DFT results

We ran rev-vdW-DF2 on dissociation of NO* into N* and O* on the Al-terminated ZrAl3(110) surface of the D0₂₃ phase (remark: not checked against measurements) and found that its ΔE_rxn (species adsorbed separately) is -3.43 eV. We ran optB88-vdW//rev-vdW-DF2 on the reaction Rh(EtCp)(cod)* + O* → Rh(cyclo[CCH2CH2CHCHCH2CH2CH])(EtCp)* + OH* on Rh(100) (cod: 1,5-cyclooctadiene) (remark: this method puts whole depositions too far uphill; an adsorbed state has a lower form, perhaps behind a barrier; an adsorbate's ring lies on the surface, and has nearly left its metal) and found that its ΔE_rxn (species adsorbed separately) is -2.06 eV. We ran r2SCAN on r2SCAN+rVV10 geometries on the reaction Si-CH3 + H2S → Si-SH + CH4 of one molecule with one Si-CH3 bond in porous organosilica glass (SiCOH) with Me/Si = 2/3 (simulation cell: Si27C18O45H54) (scissile bond of 1.84 Å chosen to give a low-energy product, attacked Si center bearing 3 O and 1 C, departing C bearing 3 H and 1 Si, angled 109°, 111° and 113° from that bond) (remark: the same calculation in r2SCAN+rVV10 missed its lab check on reaction energies; the glass is a bond-switching model) and found that its energy of reaction (referenced to the free gas and pristine glass, with the byproduct desorbed to the gas phase, negative when favorable) is -0.69 eV. When the reaction AsH2* → AsH* + H* (decomposition of an adsorbed fragment; the group's H moves to a surface Ge atom that is two bonds from its site, and its As atom bonds to a surface Ge atom that is two bonds from its site) at the two atoms of one dimer (Ge-AsH2 and Ge-H) on otherwise clean Si(001)-2×1, with its top layer of Ge (2.36 nm² cell) is calculated with HSE06-D3(BJ)//r2SCAN+rVV10 (remark: not checked against measurements; a bare dimer is flat rather than buckled in some state; a state with two lone dangling bonds may have a lower, spin-polarized form), the reaction energy is 0.11 eV. When the ligand transfer F* + SiCl(CH3)3 → Cl* + SiF(CH3)3, which hands Cl to a top Zr atom (originally bonded to 5 F and 3 O) on fluorinated monoclinic ZrO2(-111), with 18.0 F per nm² (1.33 nm² cell) is calculated with r2SCAN+rVV10 (remark: not checked against measurements; other bonds change too; the product has a lower form; the starting site has a lower form; the surface is metastable, as it has a lower form), the reaction energy from the separated reactants to the separated products is 0.80 eV and the reaction energy of the product desorption step is 1.38 eV. We ran optB88-vdW//rev-vdW-DF2 on the reaction CHCCHCHCHC* → CCHCHCHC* + CH* on Pt(111) (remark: not checked against measurements) and found that its ΔE_rxn (species adsorbed separately) is -0.43 eV. When the etch step (*O)(*Si)(*SiF)SiF + F(g) → (*O)(*SiF)SiF2 + *Si• (F• breaking the Si-Si back bond; O inserted in one of its back bonds) on Si(100)-(2×1) passivated with one F per dimer atom (two per dimer) (in-plane supercell area: 1.18 nm2) is calculated with r2SCAN+rVV10 (remark: not checked against measurements; its electronic state is in doubt), the ΔE_rxn (separated reactants → product) is -4.47 eV. When the fragmentation SiIN(CH3)2(a) → N(CH3)2(a) + SiI(a) on (210)-oriented HfSi with silicon termination (axis convention b < c < a) is calculated with r2SCAN+rVV10//rev-vdW-DF2 (remark: not checked against measurements), the ΔE_rxn (species adsorbed separately) is 0.59 eV. When the reaction Ru(C6H6)(chd)* + O* → Ru(chd)* + cyclo[CH(O)CHCHCHCHCH]* on Ru(10-11) (chd: 1,3-cyclohexadiene) is calculated with RPBE//rev-vdW-DF2 (remark: this method puts whole depositions too far uphill; an adsorbate's ring lies on the surface, and has nearly left its metal), the ΔE_rxn (species adsorbed separately) is -0.96 eV. When the reaction CH2CHCCH* → CHCHCCH* + H* on Ir(100) is calculated with r2SCAN+rVV10//rev-vdW-DF2 (remark: not checked against measurements), the ΔE_rxn (species adsorbed separately) is -0.42 eV. We ran optB88-vdW//rev-vdW-DF2 on the reaction Al(CH3)2ClI* → Al(CH3)ClI* + CH3* on Al/Cu-terminated η2-CuAl(001) (axes b < c < a) (remark: this method puts whole depositions too far uphill) and found that its ΔE_rxn (species adsorbed separately) is -0.51 eV. When the reaction CHC* → CH* + C* on Sc/Si-terminated ScSi(010) (axes c < a < b) is calculated with r2SCAN+rVV10//rev-vdW-DF2 (remark: not checked against measurements), the ΔE_rxn (species adsorbed separately) is 0.58 eV. When the reaction O-H* + O-AlMe2* → (O)2AlMe* + CH4 (later ligand exchange; following O-H* + AlMe3 → O-AlMe2* + CH4; the grafted Al is bonded to two O and one OH of the surface) on (001) surface of monoclinic HfO2, hydroxylated with 7.6 bridging OH per nm² (computational cell spanning 1.06 nm^2) is calculated with rev-vdW-DF2//r2SCAN+rVV10 (remark: not checked against measurements), the reaction energy to the infinitely separated products, at the most favorable site found is -0.95 eV. When the elementary step MoN(PF3)3* → Mo(PF3)3* + N* over Mo/N-terminated β-Mo2N(001) is calculated with r2SCAN+rVV10//rev-vdW-DF2 (remark: this method puts whole depositions too far uphill; the program warned about an electronic state), the ΔE_rxn (species adsorbed separately) is -0.25 eV. We ran r2SCAN+rVV10//rev-vdW-DF2 on the reaction H2* → 2 H* on Al-terminated Al3Ti(110) precovered with 21.4 H per nm² (1.4 nm² cell) (remark: not checked against measurements; the surface itself rearranges) and found that its ΔE_rxn (species adsorbed separately) is 0.26 eV. When the reaction N-TaCl4* + N2H4 → N-TaCl3(NHNH2)* + HCl (co-reactant's ligand exchange; following N-H* + TaCl5 → N-TaCl4* + HCl; the grafted Ta is bonded to one N of the surface; one surface proton has also moved) on NH2/NH-terminated β-Si3N4(0001) (6.0 and 6.0 nm⁻², respectively) (computational cell spanning 1.50 nm^2) is calculated with r2SCAN+rVV10 (remark: not checked against measurements; other bonds change too), the reaction energy from separated reactants to separated products is 1.12 eV, the E(adsorbed products before desorption) − E(separated reactants) is 0.14 eV and the energy cost of releasing the product molecule from the surface into the gas phase is 0.98 eV.